Relaxed structures from a DFT study of these cases:
- dicarbonyl(methylcyclopentadienyl)(nitrosyl)molybdenum adsorbed on amorphous MoO3 with 4.1 OH per nm² (a model of molybdenum's native oxide)
- the reaction Mo(MeCp)(CO)2(NO) → Mo(MeCp)(CO)(NO)* + CO (Mo(MeCp)(CO)2(NO) = dicarbonyl(methylcyclopentadienyl)(nitrosyl)molybdenum) on amorphous MoO3 with 4.1 OH per nm² (a model of molybdenum's native oxide)
- the reaction O-H* + Mo(MeCp)(CO)2(NO) → O-Mo(CO)2(NO)* + MeCpH (Mo(MeCp)(CO)2(NO) = dicarbonyl(methylcyclopentadienyl)(nitrosyl)molybdenum) on amorphous MoO3 with 4.1 OH per nm² (a model of molybdenum's native oxide)
- the reaction Mo(MeCp)(CO)2(NO) → Mo(CO)2(NO)* + MeCp* (Mo(MeCp)(CO)2(NO) = dicarbonyl(methylcyclopentadienyl)(nitrosyl)molybdenum) on amorphous MoO3 with 4.1 OH per nm² (a model of molybdenum's native oxide)

They can include metastable forms and reference structures, such as a clean host or a free molecule. Learned potentials proposed many of the starting structures, and made any amorphous part.

A slab (C8H13Mo25NO78), relaxed in r2SCAN+rVV10 with the first 43 atoms held:
125
Lattice="13 0 0 -6.5 11.2583 0 0 0 35" pbc="T T F"
O -2.15 4.494 6
O -0.95 9.185 7.228
O 8.567 1.091 7.396
Mo -2.117 4.834 7.626
O -1.539 6.527 7.747
O 6.435 5.624 7.984
O 9.152 5.327 8.115
O -0.499 4.086 8.322
O 10.257 3.019 8.43
O 5.812 8.746 8.506
O 2.169 2.164 8.592
O 3.189 4.625 8.637
Mo -1.074 8.255 8.609
O 0.763 7.199 8.722
Mo 8.962 1.84 8.828
O 2.924 8.847 8.979
O 7.749 3.328 9.081
Mo 7.602 5.463 9.164
O -2.623 8.65 9.317
O 4.824 2.537 9.488
Mo 2.947 3.269 9.6
O 0.022 9.267 9.84
O 9.829 0.616 9.915
O -0.38 1.605 9.936
O 7.693 7.056 9.885
Mo 1.635 8.255 9.87
Mo -0.29 3.282 9.985
O -5.095 9.765 10.029
O 7.378 1.193 10.089
Mo 6.277 8.704 10.109
O -2.503 11.09 10.23
Mo 6.331 2.698 10.397
O 1.331 3.843 10.587
O 6.424 4.612 10.554
O -1.199 6.78 10.633
O 5.244 7.024 10.683
O 5.21 9.742 10.908
Mo -3.538 9.984 10.949
O 9.081 5.018 10.977
O -1.529 3.874 11.064
O 2.178 7.141 11.236
O 3.85 4.557 11.278
O 2.118 9.838 11.312
O 3.054 2.053 11.453
Mo 9.023 0.252 11.621
O 9.072 2.452 11.696
Mo 4.911 5.757 11.886
O -2.704 8.591 11.976
O 5.973 2.438 12.054
Mo 9.676 4.036 12.273
Mo -1.508 7.229 12.26
O 7.125 8.325 12.368
O -4.075 10.903 12.351
O 10.329 0.202 12.656
O 0.161 7.723 12.785
O 7.545 0.515 12.854
O -2.134 5.74 12.932
O 0.87 2.046 13.002
Mo 2.772 1.696 13.135
O 6.113 5.079 13.066
O 3.92 6.668 13.081
Mo 1.958 7.057 13.216
O 11.106 3.087 13.471
O 4.572 0.738 13.617
O 8.623 4.388 13.622
O 1.499 5.565 13.844
O 3.338 3.093 13.881
Mo 6.298 1.18 13.996
Mo 7.07 8.385 14.107
Mo -0.511 2.268 14.218
O -1.915 7.986 14.446
O 2.21 8.167 14.5
O 6.598 2.861 14.623
O 7.146 6.691 14.747
O 5.643 9.239 14.69
O -4.52 9.163 14.777
O 11.994 0.728 14.876
O 2.155 0.768 14.907
Mo 6.778 4.774 14.886
H -2.243 10.724 14.915
H 2.844 9.531 15.014
O 3.309 10.362 15.319
O 6.588 0.244 15.355
O 0.054 3.249 15.493
O 5.34 4.942 15.717
H -0.821 4.692 15.835
O -2.465 10.376 15.803
Mo -2.432 8.372 16.045
O -1.537 5.33 16.061
H 2.862 4.451 16.179
O 8.014 4.663 16.233
Mo 4.858 10.455 16.272
Mo -4.391 11.035 16.404
O 10.201 2.932 16.462
O -3.543 6.821 16.459
O -6.124 10.653 16.627
H 8.529 6.987 16.735
Mo 9.899 4.596 16.769
H 3.095 6.981 17.006
O -1.084 8.174 17.003
H 10.68 1.486 17.057
C 2.703 4.068 17.185
H 3.327 3.186 17.326
H 1.665 3.736 17.255
O 4.756 9.141 17.303
O 10.924 0.575 17.387
O -3.807 9.307 17.373
O 2.458 0.864 17.629
O 7.144 7.503 17.648
H -4.525 8.814 17.804
C 3.079 6.511 17.979
O 6.205 3.029 18.165
C 2.96 5.115 18.212
N 6.356 6.799 18.227
O 9.913 4.759 18.439
C 5.838 4.059 18.511
Mo 5.089 5.825 19.038
C 3.162 7.183 19.232
H 3.264 8.248 19.374
C 2.988 4.927 19.633
H 2.893 3.978 20.139
C 3.099 6.202 20.252
C 6.084 5.739 20.758
H 3.132 6.391 21.314
O 6.626 5.723 21.768

A slab (C8H13Mo25NO78), relaxed in r2SCAN+rVV10 with the first 43 atoms held:
125
Lattice="13 0 0 -6.5 11.2583 0 0 0 35" pbc="T T F"
O -2.15 4.494 6
O -0.95 9.185 7.228
O 8.567 1.091 7.396
Mo -2.117 4.834 7.626
O -1.539 6.527 7.747
O 6.435 5.624 7.984
O 9.152 5.327 8.115
O -0.499 4.086 8.322
O 10.257 3.019 8.43
O 5.812 8.746 8.506
O 2.169 2.164 8.592
O 3.189 4.625 8.637
Mo -1.074 8.255 8.609
O 0.763 7.199 8.722
Mo 8.962 1.84 8.828
O 2.924 8.847 8.979
O 7.749 3.328 9.081
Mo 7.602 5.463 9.164
O -2.623 8.65 9.317
O 4.824 2.537 9.488
Mo 2.947 3.269 9.6
O 0.022 9.267 9.84
O 9.829 0.616 9.915
O -0.38 1.605 9.936
O 7.693 7.056 9.885
Mo 1.635 8.255 9.87
Mo -0.29 3.282 9.985
O -5.095 9.765 10.029
O 7.378 1.193 10.089
Mo 6.277 8.704 10.109
O -2.503 11.09 10.23
Mo 6.331 2.698 10.397
O 1.331 3.843 10.587
O 6.424 4.612 10.554
O -1.199 6.78 10.633
O 5.244 7.024 10.683
O 5.21 9.742 10.908
Mo -3.538 9.984 10.949
O 9.081 5.018 10.977
O -1.529 3.874 11.064
O 2.178 7.141 11.236
O 3.85 4.557 11.278
O 2.118 9.838 11.312
O 3.024 2.064 11.444
Mo 9.029 0.252 11.626
O 9.099 2.446 11.682
Mo 4.906 5.763 11.885
O -2.706 8.589 11.992
O 6.007 2.456 12.063
Mo 9.693 4.032 12.26
Mo -1.51 7.228 12.262
O 7.173 8.283 12.343
O -4.104 10.901 12.337
O 10.336 0.194 12.659
O 0.156 7.762 12.754
O 7.572 0.53 12.9
O -2.139 5.73 12.927
O 0.832 1.953 13.031
Mo 2.748 1.682 13.119
O 6.109 5.157 13.108
O 3.876 6.638 13.091
Mo 1.927 7.034 13.199
O 4.556 0.786 13.461
O 11.1 3.067 13.512
O 8.601 4.358 13.599
O 1.404 5.526 13.743
O 3.262 3.088 13.896
Mo 6.238 1.153 13.961
Mo 7.194 8.347 14.082
Mo -0.538 2.194 14.251
O -1.839 7.91 14.492
O 2.169 8.091 14.536
O 6.501 2.815 14.654
O -4.409 9.184 14.716
O 5.753 9.154 14.709
Mo 6.86 4.694 14.836
O 7.387 6.68 14.779
O 11.971 0.648 14.899
O 2.275 0.717 14.934
H 2.898 9.369 15.058
O 6.359 0.167 15.349
H 3.069 5.064 15.388
O 3.384 10.177 15.405
O 0.099 3.131 15.527
O 5.51 5.086 15.819
H -1.506 10.713 15.79
H -0.776 4.548 15.928
H 8.627 6.732 15.912
O -2.344 10.226 16.008
O -1.495 5.187 16.135
Mo -2.37 8.234 16.102
O 8.118 4.521 16.213
Mo 4.957 10.325 16.303
C 2.855 5.102 16.441
O -3.525 6.708 16.418
Mo -4.282 10.946 16.392
O 10.292 2.787 16.606
O -6.026 10.621 16.604
Mo 9.931 4.459 16.839
H 2.527 2.949 16.907
H 3.055 7.268 16.953
H 10.759 1.349 17.132
O -1.064 7.943 17.097
C 2.599 3.969 17.249
C 2.873 6.253 17.271
O 4.954 8.995 17.328
O -3.88 9.12 17.332
O 11.014 0.424 17.437
O 2.6 0.75 17.641
H -4.625 8.566 17.6
O 6.341 2.244 17.863
C 5.756 3.224 17.912
Mo 4.679 4.932 18.044
N 6.079 6.094 18.261
O 9.9 4.691 18.506
O 6.933 6.867 18.458
C 2.37 4.407 18.579
C 2.57 5.829 18.592
H 2.448 6.47 19.453
H 2.261 2.542 19.625
H 0.796 3.515 19.671
C 1.888 3.562 19.707
C 4.807 4.659 19.995
H 2.166 3.974 20.677
O 4.909 4.522 21.127

A slab (C8H13Mo25NO78), relaxed in r2SCAN+rVV10 with the first 43 atoms held:
125
Lattice="13 0 0 -6.5 11.2583 0 0 0 35" pbc="T T F"
O -2.15 4.494 6
O -0.95 9.185 7.228
O 8.567 1.091 7.396
Mo -2.117 4.834 7.626
O -1.539 6.527 7.747
O 6.435 5.624 7.984
O 9.152 5.327 8.115
O -0.499 4.086 8.322
O 10.257 3.019 8.43
O 5.812 8.746 8.506
O 2.169 2.164 8.592
O 3.189 4.625 8.637
Mo -1.074 8.255 8.609
O 0.763 7.199 8.722
Mo 8.962 1.84 8.828
O 2.924 8.847 8.979
O 7.749 3.328 9.081
Mo 7.602 5.463 9.164
O -2.623 8.65 9.317
O 4.824 2.537 9.488
Mo 2.947 3.269 9.6
O 0.022 9.267 9.84
O 9.829 0.616 9.915
O -0.38 1.605 9.936
O 7.693 7.056 9.885
Mo 1.635 8.255 9.87
Mo -0.29 3.282 9.985
O -5.095 9.765 10.029
O 7.378 1.193 10.089
Mo 6.277 8.704 10.109
O -2.503 11.09 10.23
Mo 6.331 2.698 10.397
O 1.331 3.843 10.587
O 6.424 4.612 10.554
O -1.199 6.78 10.633
O 5.244 7.024 10.683
O 5.21 9.742 10.908
Mo -3.538 9.984 10.949
O 9.081 5.018 10.977
O -1.529 3.874 11.064
O 2.178 7.141 11.236
O 3.85 4.557 11.278
O 2.118 9.838 11.312
O 3.053 2.058 11.455
Mo 9.024 0.251 11.622
O 9.073 2.454 11.712
Mo 4.911 5.757 11.886
O -2.705 8.593 11.978
O 5.969 2.433 12.052
Mo 9.676 4.042 12.278
Mo -1.509 7.232 12.259
O -4.08 10.904 12.347
O 7.106 8.308 12.385
O 10.327 0.201 12.66
O 7.538 0.499 12.845
O 0.157 7.73 12.788
O -2.133 5.744 12.932
O 0.867 2.064 13.004
Mo 2.766 1.697 13.135
O 6.117 5.073 13.059
O 3.925 6.672 13.082
Mo 1.962 7.08 13.214
O 11.113 3.115 13.485
O 4.565 0.737 13.618
O 8.623 4.406 13.626
O 3.33 3.086 13.897
O 1.512 5.6 13.876
Mo 6.298 1.163 13.992
Mo 7.038 8.381 14.123
Mo -0.5 2.301 14.234
O -1.935 7.98 14.457
O 2.225 8.215 14.472
O 6.636 2.837 14.606
O 5.63 9.276 14.69
O 7.067 6.691 14.784
O -4.538 9.135 14.793
O 2.134 0.747 14.883
O 11.996 0.765 14.895
Mo 6.769 4.758 14.88
H -2.258 10.72 14.917
H 2.84 9.581 15.005
O 6.582 0.223 15.349
O 3.297 10.412 15.321
O 0.081 3.282 15.501
O 5.311 4.848 15.688
O -2.486 10.374 15.804
H -0.832 4.73 15.851
Mo -2.471 8.369 16.048
O -1.57 5.35 16.052
O 7.989 4.657 16.244
Mo 4.846 10.493 16.278
H 3.164 6.653 16.355
Mo -4.403 11.055 16.404
O 10.191 2.94 16.459
O -3.589 6.826 16.471
O -6.134 10.683 16.643
Mo 9.878 4.602 16.772
H 8.484 6.984 16.757
H 3.068 4.038 16.981
O -1.132 8.175 17.02
H 10.666 1.515 17.069
C 2.984 6.24 17.336
O 4.743 9.169 17.295
O 10.912 0.604 17.403
O -3.839 9.327 17.384
O 2.465 0.923 17.589
C 2.95 4.86 17.671
O 7.084 7.452 17.705
H -4.562 8.848 17.82
N 6.187 6.776 18.139
O 9.906 4.759 18.442
O 6.302 3.073 18.516
C 2.752 6.987 18.522
C 5.78 4.086 18.642
H 2.726 8.062 18.601
Mo 4.809 5.814 18.771
C 2.686 4.74 19.072
H 3.053 2.653 19.431
C 2.576 6.063 19.584
H 1.406 3.174 19.737
C 2.454 3.472 19.827
C 5.414 6.023 20.649
H 2.381 6.318 20.615
H 2.678 3.594 20.886
O 5.729 6.171 21.741

A slab (C8H13Mo25NO78), relaxed in r2SCAN+rVV10 with the first 43 atoms held:
125
Lattice="13 0 0 -6.5 11.2583 0 0 0 35" pbc="T T F"
O -2.15 4.494 6
O -0.95 9.185 7.228
O 8.567 1.091 7.396
Mo -2.117 4.834 7.626
O -1.539 6.527 7.747
O 6.435 5.624 7.984
O 9.152 5.327 8.115
O -0.499 4.086 8.322
O 10.257 3.019 8.43
O 5.812 8.746 8.506
O 2.169 2.164 8.592
O 3.189 4.625 8.637
Mo -1.074 8.255 8.609
O 0.763 7.199 8.722
Mo 8.962 1.84 8.828
O 2.924 8.847 8.979
O 7.749 3.328 9.081
Mo 7.602 5.463 9.164
O -2.623 8.65 9.317
O 4.824 2.537 9.488
Mo 2.947 3.269 9.6
O 0.022 9.267 9.84
O 9.829 0.616 9.915
O -0.38 1.605 9.936
O 7.693 7.056 9.885
Mo 1.635 8.255 9.87
Mo -0.29 3.282 9.985
O -5.095 9.765 10.029
O 7.378 1.193 10.089
Mo 6.277 8.704 10.109
O -2.503 11.09 10.23
Mo 6.331 2.698 10.397
O 1.331 3.843 10.587
O 6.424 4.612 10.554
O -1.199 6.78 10.633
O 5.244 7.024 10.683
O 5.21 9.742 10.908
Mo -3.538 9.984 10.949
O 9.081 5.018 10.977
O -1.529 3.874 11.064
O 2.178 7.141 11.236
O 3.85 4.557 11.278
O 2.118 9.838 11.312
O 3.051 2.059 11.461
Mo 9.031 0.251 11.625
O 9.098 2.452 11.688
Mo 4.91 5.76 11.882
O -2.711 8.59 11.978
O 5.982 2.441 12.058
Mo 9.694 4.036 12.263
Mo -1.506 7.236 12.258
O 7.147 8.293 12.341
O -4.086 10.902 12.349
O 10.34 0.199 12.656
O 0.16 7.757 12.756
O 7.569 0.537 12.87
O -2.137 5.747 12.938
O 0.857 1.994 13.02
Mo 2.767 1.677 13.134
O 6.108 5.15 13.11
O 3.884 6.641 13.09
Mo 1.938 7.035 13.2
O 11.114 3.082 13.507
O 4.548 0.717 13.606
O 8.608 4.373 13.604
O 1.415 5.53 13.751
O 3.313 3.07 13.911
Mo 6.281 1.147 13.999
Mo 7.13 8.361 14.081
Mo -0.517 2.221 14.244
O -1.861 8.012 14.449
O 2.167 8.103 14.528
O 6.523 2.829 14.667
O -4.481 9.194 14.737
O 5.68 9.168 14.688
Mo 6.855 4.701 14.839
O 7.343 6.7 14.774
O 11.975 0.679 14.893
O 2.164 0.752 14.945
H 2.839 9.434 15.007
H -2.225 10.699 14.968
O 3.319 10.259 15.323
O 6.546 0.195 15.354
H 3.062 5.029 15.398
O 0.094 3.17 15.524
O 5.502 5.095 15.819
H -0.787 4.615 15.891
H 8.604 6.8 15.886
O -2.452 10.349 15.853
O -1.503 5.257 16.095
Mo -2.415 8.332 16.051
O 8.119 4.583 16.215
Mo 4.87 10.358 16.268
O -3.54 6.796 16.381
Mo -4.388 10.991 16.412
C 2.851 5.094 16.45
O 10.291 2.861 16.64
O -6.115 10.594 16.625
Mo 9.934 4.536 16.833
H 3.015 7.277 16.897
H 2.56 2.951 16.982
H 10.714 1.394 17.121
O -1.115 8.079 17.062
C 2.852 6.269 17.245
C 2.618 3.983 17.293
O 4.8 9.021 17.278
O 10.934 0.455 17.405
O -3.835 9.23 17.36
O 2.462 0.8 17.665
H -4.531 8.67 17.727
O 6.4 2.347 17.932
C 5.792 3.314 17.963
Mo 4.683 5.004 18.054
N 6.066 6.193 18.226
O 6.906 6.988 18.399
O 9.913 4.813 18.492
C 2.384 4.455 18.61
C 2.559 5.881 18.58
H 2.429 6.545 19.421
H 2.308 2.62 19.71
H 0.828 3.571 19.734
C 1.92 3.636 19.764
C 4.821 4.797 20.012
H 2.195 4.08 20.72
O 4.927 4.7 21.148

A slab (C8H13Mo25NO78), relaxed in r2SCAN+rVV10 with the first 43 atoms held:
125
Lattice="13 0 0 -6.5 11.2583 0 0 0 35" pbc="T T F"
O -2.15 4.494 6
O -0.95 9.185 7.228
O 8.567 1.091 7.396
Mo -2.117 4.834 7.626
O -1.539 6.527 7.747
O 6.435 5.624 7.984
O 9.152 5.327 8.115
O -0.499 4.086 8.322
O 10.257 3.019 8.43
O 5.812 8.746 8.506
O 2.169 2.164 8.592
O 3.189 4.625 8.637
Mo -1.074 8.255 8.609
O 0.763 7.199 8.722
Mo 8.962 1.84 8.828
O 2.924 8.847 8.979
O 7.749 3.328 9.081
Mo 7.602 5.463 9.164
O -2.623 8.65 9.317
O 4.824 2.537 9.488
Mo 2.947 3.269 9.6
O 0.022 9.267 9.84
O 9.829 0.616 9.915
O -0.38 1.605 9.936
O 7.693 7.056 9.885
Mo 1.635 8.255 9.87
Mo -0.29 3.282 9.985
O -5.095 9.765 10.029
O 7.378 1.193 10.089
Mo 6.277 8.704 10.109
O -2.503 11.09 10.23
Mo 6.331 2.698 10.397
O 1.331 3.843 10.587
O 6.424 4.612 10.554
O -1.199 6.78 10.633
O 5.244 7.024 10.683
O 5.21 9.742 10.908
Mo -3.538 9.984 10.949
O 9.081 5.018 10.977
O -1.529 3.874 11.064
O 2.178 7.141 11.236
O 3.85 4.557 11.278
O 2.118 9.838 11.312
O 3.043 2.057 11.457
Mo 9.024 0.251 11.621
O 9.076 2.452 11.708
Mo 4.911 5.758 11.889
O -2.719 8.586 11.979
O 5.966 2.436 12.052
Mo 9.677 4.04 12.276
Mo -1.509 7.238 12.256
O -4.086 10.899 12.347
O 7.108 8.251 12.379
O 10.324 0.201 12.663
O 7.533 0.497 12.837
O 0.156 7.761 12.767
O -2.135 5.754 12.937
O 0.85 2.034 13.013
Mo 2.756 1.699 13.138
O 6.117 5.124 13.102
O 3.898 6.651 13.084
Mo 1.932 7.039 13.196
O 11.106 3.11 13.5
O 4.548 0.741 13.62
O 8.614 4.403 13.612
O 1.427 5.53 13.743
O 3.307 3.097 13.893
Mo 6.288 1.147 13.987
Mo 7.049 8.362 14.113
Mo -0.519 2.269 14.244
O -1.893 8.018 14.459
O 2.175 8.099 14.527
O 6.629 2.812 14.609
O 5.643 9.267 14.653
O -4.522 9.128 14.764
O 11.952 0.738 14.905
O 2.134 0.755 14.899
Mo 6.771 4.727 14.903
O 7.128 6.704 14.882
H -2.261 10.726 14.942
H 2.823 9.47 15.044
O 6.567 0.186 15.334
O 3.276 10.313 15.333
O 0.072 3.234 15.517
H -0.811 4.713 15.846
O 5.345 4.816 15.754
H 3.097 5.622 15.761
O -2.494 10.372 15.825
O -1.564 5.326 16.006
H 8.476 6.855 16.004
Mo -2.487 8.364 16.039
O 8.052 4.602 16.22
Mo 4.833 10.439 16.27
O -3.624 6.829 16.397
Mo -4.414 11.056 16.413
O 10.248 2.917 16.583
C 2.465 5.436 16.612
O -6.14 10.676 16.628
Mo 9.912 4.59 16.793
H 1.225 7.288 16.767
H 10.666 1.447 17.128
C 1.493 6.316 17.15
O -1.206 8.112 17.077
H 3.098 3.382 17.238
O 4.814 9.09 17.256
O 10.891 0.518 17.427
C 2.481 4.252 17.403
O -3.868 9.307 17.373
O 2.445 0.908 17.616
H -4.56 8.788 17.801
O 6.098 6.523 18.095
C 0.905 5.67 18.28
C 1.506 4.389 18.43
O 9.971 4.858 18.449
N 4.972 6.353 18.381
Mo 3.214 6.077 18.722
H 0.114 6.071 18.897
H 0.342 2.703 18.979
C 1.11 3.345 19.42
C 2.98 7.915 19.468
H 1.95 2.707 19.689
O 2.821 8.983 19.851
H 0.695 3.79 20.324
C 3.576 5.312 20.526
O 3.754 4.815 21.545

A slab (C8H13Mo25NO78), relaxed in r2SCAN+rVV10 with the first 43 atoms held:
125
Lattice="13 0 0 -6.5 11.2583 0 0 0 35" pbc="T T F"
O -2.15 4.494 6
O -0.95 9.185 7.228
O 8.567 1.091 7.396
Mo -2.117 4.834 7.626
O -1.539 6.527 7.747
O 6.435 5.624 7.984
O 9.152 5.327 8.115
O -0.499 4.086 8.322
O 10.257 3.019 8.43
O 5.812 8.746 8.506
O 2.169 2.164 8.592
O 3.189 4.625 8.637
Mo -1.074 8.255 8.609
O 0.763 7.199 8.722
Mo 8.962 1.84 8.828
O 2.924 8.847 8.979
O 7.749 3.328 9.081
Mo 7.602 5.463 9.164
O -2.623 8.65 9.317
O 4.824 2.537 9.488
Mo 2.947 3.269 9.6
O 0.022 9.267 9.84
O 9.829 0.616 9.915
O -0.38 1.605 9.936
O 7.693 7.056 9.885
Mo 1.635 8.255 9.87
Mo -0.29 3.282 9.985
O -5.095 9.765 10.029
O 7.378 1.193 10.089
Mo 6.277 8.704 10.109
O -2.503 11.09 10.23
Mo 6.331 2.698 10.397
O 1.331 3.843 10.587
O 6.424 4.612 10.554
O -1.199 6.78 10.633
O 5.244 7.024 10.683
O 5.21 9.742 10.908
Mo -3.538 9.984 10.949
O 9.081 5.018 10.977
O -1.529 3.874 11.064
O 2.178 7.141 11.236
O 3.85 4.557 11.278
O 2.118 9.838 11.312
O 3.044 2.057 11.457
Mo 9.024 0.25 11.621
O 9.077 2.453 11.708
Mo 4.911 5.758 11.889
O -2.719 8.586 11.979
O 5.967 2.436 12.052
Mo 9.679 4.04 12.276
Mo -1.509 7.238 12.256
O -4.086 10.899 12.347
O 7.11 8.252 12.377
O 10.325 0.201 12.663
O 7.534 0.498 12.837
O 0.156 7.762 12.766
O -2.134 5.753 12.936
O 0.851 2.032 13.014
Mo 2.757 1.7 13.138
O 6.119 5.126 13.101
O 3.897 6.65 13.084
Mo 1.931 7.036 13.196
O 11.108 3.109 13.499
O 4.549 0.742 13.62
O 8.616 4.403 13.613
O 1.422 5.527 13.737
O 3.307 3.099 13.891
Mo 6.29 1.148 13.987
Mo 7.052 8.363 14.111
Mo -0.519 2.266 14.244
O -1.892 8.017 14.458
O 2.172 8.091 14.532
O 6.631 2.812 14.609
O 5.644 9.263 14.653
O -4.521 9.131 14.762
O 11.951 0.734 14.903
O 2.138 0.757 14.901
Mo 6.775 4.729 14.901
O 7.135 6.705 14.881
H -2.258 10.724 14.942
H 2.822 9.462 15.05
O 6.568 0.187 15.334
O 3.276 10.306 15.336
O 0.072 3.23 15.517
H -0.811 4.71 15.84
O 5.348 4.818 15.753
H 3.086 5.562 15.752
O -2.491 10.37 15.825
O -1.565 5.323 15.997
H 8.481 6.854 16
Mo -2.483 8.362 16.039
O 8.054 4.601 16.222
Mo 4.835 10.437 16.27
O -3.621 6.829 16.397
Mo -4.411 11.054 16.413
O 10.249 2.914 16.58
C 2.456 5.381 16.606
O -6.138 10.675 16.626
H 1.185 7.215 16.727
Mo 9.914 4.587 16.791
H 10.668 1.445 17.127
C 1.468 6.254 17.126
O -1.201 8.108 17.075
H 3.125 3.351 17.269
O 4.821 9.089 17.258
O 10.893 0.516 17.426
C 2.492 4.213 17.417
O -3.865 9.304 17.372
O 2.448 0.902 17.619
H -4.556 8.784 17.8
O 6.079 6.516 18.098
C 0.89 5.618 18.267
C 1.513 4.35 18.441
O 9.979 4.856 18.446
N 4.951 6.351 18.377
Mo 3.19 6.072 18.705
H 0.091 6.016 18.876
H 0.375 2.656 19.019
C 1.134 3.317 19.448
C 2.928 7.926 19.402
H 1.984 2.696 19.727
O 2.75 9.001 19.758
H 0.712 3.77 20.346
C 3.54 5.355 20.531
O 3.71 4.885 21.564

A slab (C7H13Mo25NO77), relaxed in r2SCAN+rVV10 with the first 43 atoms held:
123
Lattice="13 0 0 -6.5 11.2583 0 0 0 35" pbc="T T F"
O -2.151 4.494 6
O -0.95 9.185 7.228
O 8.567 1.091 7.396
Mo -2.117 4.834 7.626
O -1.539 6.527 7.747
O 6.435 5.624 7.984
O 9.152 5.327 8.115
O -0.499 4.087 8.322
O 10.257 3.019 8.429
O 5.813 8.746 8.506
O 2.169 2.164 8.592
O 3.189 4.625 8.637
Mo -1.074 8.255 8.609
O 0.763 7.199 8.722
Mo 8.963 1.84 8.828
O 2.924 8.847 8.979
O 7.749 3.328 9.081
Mo 7.602 5.463 9.164
O -2.623 8.65 9.317
O 4.824 2.537 9.488
Mo 2.947 3.269 9.6
O 0.022 9.267 9.84
O 9.829 0.616 9.915
O -0.38 1.605 9.936
O 7.693 7.056 9.885
Mo 1.635 8.255 9.87
Mo -0.291 3.282 9.985
O -5.095 9.765 10.029
O 7.378 1.193 10.089
Mo 6.277 8.704 10.109
O -2.503 11.09 10.23
Mo 6.331 2.698 10.397
O 1.331 3.843 10.587
O 6.424 4.612 10.554
O -1.199 6.78 10.633
O 5.244 7.024 10.683
O 5.21 9.742 10.908
Mo -3.538 9.984 10.949
O 9.081 5.018 10.977
O -1.529 3.874 11.064
O 2.178 7.141 11.236
O 3.85 4.557 11.278
O 2.118 9.838 11.312
O 3.068 2.057 11.443
Mo 9.03 0.236 11.633
O 9.128 2.432 11.724
Mo 4.918 5.75 11.874
O -2.658 8.622 11.97
O 5.976 2.42 12.051
Mo 9.68 4.046 12.278
Mo -1.488 7.243 12.259
O -4.09 10.899 12.347
O 7.25 8.244 12.367
O 10.329 0.112 12.764
O 7.589 0.52 12.817
O 0.204 7.649 12.816
O -2.165 5.779 12.927
O 0.883 2.072 12.982
Mo 2.824 1.704 13.134
O 1.382 5.094 13.101
O 6.149 5.246 13.102
O 3.793 6.598 13.102
Mo 1.887 6.677 13.129
O -1.816 3.154 13.468
O 4.549 0.751 13.631
O 8.635 4.394 13.626
O 3.333 3.124 13.873
Mo 6.319 1.186 13.997
Mo 6.998 8.457 14.066
Mo -0.441 2.339 14.211
O 5.517 9.43 14.29
O -1.896 8.074 14.41
O 2.789 9.518 14.415
O 6.557 2.844 14.606
O 12.006 0.765 14.833
O -4.61 9.229 14.812
O 2.093 0.802 14.911
Mo 6.658 4.802 14.916
O 6.993 6.859 14.926
O 1.781 7.14 14.923
Mo 3.976 10.629 14.933
H -2.227 10.795 14.921
H 1.989 8.074 15.123
O 9.38 0.83 15.212
O 6.542 0.165 15.321
H 9.725 1.726 15.537
O 0.145 3.292 15.499
H -0.862 4.842 15.735
O 5.248 4.867 15.783
O -2.488 10.408 15.789
O -1.622 5.442 15.867
H 8.463 6.933 15.939
Mo -2.458 8.403 15.999
O 10.224 2.999 16.208
O 8.024 4.69 16.256
O -3.644 6.899 16.353
Mo -4.37 11.087 16.405
Mo 9.846 4.644 16.639
O 4.315 10.207 16.615
O -6.072 10.669 16.852
O -1.16 8.164 17.019
O -3.819 9.319 17.384
O 2.565 0.911 17.616
H 9.508 0.928 17.635
H -4.538 8.725 17.625
H -1.212 2.311 17.731
O 10.002 4.694 18.322
Mo 5.524 10.499 18.316
C 10.243 0.869 18.425
C 11.458 1.595 18.469
N 5.239 8.769 18.758
O 4.967 7.729 19.215
H 1.109 2.051 19.369
C -5.824 10.258 19.493
C 3.69 11.248 19.536
C 12.145 1.239 19.652
H 2.892 10.559 19.765
C 0.377 1.897 20.164
O -4.948 10.036 20.182
C 11.368 0.205 20.299
H 0.102 2.88 20.554
H 0.841 1.332 20.971
H 5.106 11.004 21.247
